Computed values

r2SCAN+D3(BJ) gives WMo₂Se₆ (No. 187) an electron band mass of 0.59 m0.